Calculated properties

Compound & Space group & Case & Functional & Shortest Ar-Rh distance [Å] & Shortest Ar-Si distance [Å] & Distance of Ar from the nearest ideal Si site (a vacated one) [Å] & Distance of Ar from the nearest vacated Rh site [Å] \\
\hline
RhSi & Pnma & migration of the Ar interstitial, Ar on a Si site with the Si atom pushed out at rest, highest saddle for 3D diffusion, Ar coordinated by 3 Rh and 3 Si, host Rh and Si displaced from lattice sites & DFT (r2SCAN) & 2.30 & 2.59 & 1.06 & 1.5 \\